With r²SCAN, we obtain for CdTe (F-43m) with Li replacing 1.56% of the Cd atoms (2.3×10²⁰ cm⁻³) (periodic array of neutral dopants, at the undoped r2SCAN+rVV10 lattice, site symmetry -43m) (remark: not checked against measurements) a mean nearest-neighbor distance of Li of 2.724 Å, a displacement of Li from the lattice site of 0.00 Å and a mean nearest-neighbor distance of the replaced atom in the undoped host of 2.822 Å.